First-principles data

| formula | system | functional | remark | ionisation energy change ΔIE from the bare film (bulk band-edge reference, two-face average) [eV] |
|---|---|---|---|---|
| a free-standing (110) film of 6 cation layers cut from tetragonal (P42/nmc) Hf0.5Zr0.5O2 | indexed on a 3.6 × 3.6 × 5.2 Å cell, Hf and Zr in alternate planes, with 1 NH3 taken up on each face per 26 Å² cell | HSE06 on r2SCAN+rVV10 geometries | not checked against measurements; the bare film is only metastable; it may have no barrier to the lower form; sensitive to the arrangement of H; only metastable | -1.48 |